Computed values

Lu$_4$Se$_3$S [Pm-3m]; SOGGA; volume: 20.6 Å³ per atom